r2SCAN on r2SCAN+rVV10 geometries predicts that a surface Zn atom (bonded to 4 O; 1.3 Å below the adsorbate-free surface's top heavy atom) beside the adsorbed product of the step OH* + N2H4 → NHNH2* + H2O on hydroxylated wurtzite ZnO(0001) surface with 5.6 OH per nm² in bridge sites (coverage 0.92 × 10¹⁴ cm⁻²) (remark: the slab has an unscreened polarization field; the product may have lower forms) has a net Bader charge of the zinc atom in the ground state of 1.29 e and a final-state Bader charge of Zn, including the core-hole charge of 1.84 e.